Computed values

an O vacancy with added 2 H near the interface of amorphous La2O3 on amorphous SiO2 (0.5 Å into the amorphous La2O3 from interface 1) was studied in DFT-HSE06 (remark: one site in one model; includes a wider rearrangement of the stack; its depth differs with its charge; this method missed its lab check), where its defect level (+2/0) above EV of a-La2O3 equals 3.27 eV.